Q: What does rev-vdW-DF2 give for tetragonal Sr5Ge3 [I4/mcm]?
A: The near-Fermi-level density of states (DOS, window half-width ≈ 0.4 eV) is 0.542 states/eV per atom.

Task: estimate the SOGGA11 result for substitutional Pd on the Au site in rhombohedral Sn6AuCo [R-3] (substituted fraction x = 1/4).
Answer: near-Fermi-level density of states (DOS, window half-width ≈ 0.4 eV) 0.560 states/eV per atom

Q: What does r2SCAN meta-GGA give for substitutional Nb on the Ta site (site 1 of 3) in tetragonal TaTiC2 [P4mm] (substituted fraction x = 1/12)?
A: The near-Fermi-level density of states (DOS, window half-width ≈ 0.4 eV) is 0.272 states/eV per atom.

Task: estimate the HISS result for rhombohedral BiAuAg2Ca4 [R-3m].
Answer: near-Fermi-level density of states (DOS, window half-width ≈ 0.4 eV) 0.394 states/eV per atom, VRH shear modulus G 18.36 GPa, VRH-averaged elastic modulus E 47.23 GPa, elastic constant C11 69.26 GPa, elastic constant C12 28.84 GPa and elastic constant C13 23.68 GPa

Task: estimate the HSE06 hybrid DFT result for substitutional Ga on the Si site (site 5 of 6) in monoclinic VTi3Si8 [C2] (substituted fraction x = 1/24).
Answer: near-Fermi-level density of states (DOS, window half-width ≈ 0.4 eV) 0.226 states/eV per atom

Task: estimate the HISS result for Hf3TaN4 [Pmm2].
Answer: near-Fermi-level density of states (DOS, window half-width ≈ 0.4 eV) 0.261 states/eV per atom

Task: estimate the DFT-LDA result for a neutral Ge monovacancy (site 1 of 4) in monoclinic Sn5Ge7 [P2] (24-atom supercell).
Answer: near-Fermi-level density of states (DOS, window half-width ≈ 0.4 eV) 0.293 states/eV per atom

Q: What does DFT (PBEsol) give for substitutional Tl on the Ga site (next to 2 Ga, 6 Zn and 4 Zr) in orthorhombic Ga3Zn3Zr2 [Pmmm] (substituted fraction x = 1/12)?
A: The near-Fermi-level density of states (DOS, window half-width ≈ 0.4 eV) is 0.262 states/eV per atom.

Task: estimate the vdW-DF2 result for substitutional La on the Sr site in orthorhombic Sn4Cu3PdSr2 [C222] (substituted fraction x = 1/6).
Answer: near-Fermi-level density of states (DOS, window half-width ≈ 0.4 eV) 0.455 states/eV per atom

Task: estimate the HSE06 hybrid DFT result for orthorhombic Mo3Ti5 [Pmm2].
Answer: near-Fermi-level density of states (DOS, window half-width ≈ 0.4 eV) 0.944 states/eV per atom

Task: estimate the DFT (PBEsol) result for a neutral Zn monovacancy (next to 2 Ag and 10 Zn) in hexagonal Zn5Ag [P-62m] (36-atom supercell).
Answer: near-Fermi-level density of states (DOS, window half-width ≈ 0.4 eV) 0.200 states/eV per atom

Task: estimate the r2SCAN meta-GGA result for a neutral Sr monovacancy in rhombohedral Ga4Rh2IrSr [R-3m] (32-atom supercell).
Answer: near-Fermi-level density of states (DOS, window half-width ≈ 0.4 eV) 0.339 states/eV per atom

Task: estimate the DFT-LDA result for a neutral O monovacancy in cubic SnSc3O [Pm-3m] (35-atom supercell).
Answer: near-Fermi-level density of states (DOS, window half-width ≈ 0.4 eV) 0.929 states/eV per atom

Task: estimate the AM05 result for substitutional Mn on the Cr site in tetragonal Zn2Co2Cr [I4/mmm] (substituted fraction x = 1/5).
Answer: near-Fermi-level density of states (DOS, window half-width ≈ 0.4 eV) 0.751 states/eV per atom

Task: estimate the DFT (PBEsol) result for monoclinic Ru9Sc18Mg25Ca2 [Cm] (near configuration).
Answer: near-Fermi-level density of states (DOS, window half-width ≈ 0.4 eV) 0.487 states/eV per atom and energy of the pair relative to the two isolated defects 0.339 eV

Task: estimate the vdW-DF2 result for a neutral Ta monovacancy in hexagonal Fe3VTa2 [P6_3/mmc] (36-atom supercell).
Answer: near-Fermi-level density of states (DOS, window half-width ≈ 0.4 eV) 1.328 states/eV per atom, spin polarisation of the electronic states near the Fermi level -7.93 %, total magnetization of the cell 17.14 μB and largest atomic spin magnetic moment 1.171 μB